Crystal; Case; Method; Average Fe-C bond distance [Å]; Smallest intermolecular C–H separation [Å]; Smallest intermolecular O–H separation [Å]; Shortest intermolecular H···H distance [Å]; Smallest intermolecular Fe–C separation [Å]
solid Fe(C6H5O)(C5H5) (C6H5O has SMILES [O-]C=C1C=CC=C1); molecules packed in space group P212121, Z(primitive) = 4; rev-vdW-DF2; 2.038; 2.68; 2.46; 2.27; 4.33